Calculated properties

According to PBEsol, B2 NiAl (Pm-3m, cubic) has a density of electronic states g(E) within roughly 0.2 eV on either side of the Fermi level of 0.413 states/eV per atom, a mean Fermi speed of 7.029 10⁵ m/s, a free-carrier plasma energy averaged over all directions of 7.257 eV and a bulk resistivity × MFP, directional mean of 7.236 10⁻¹⁶ Ω m².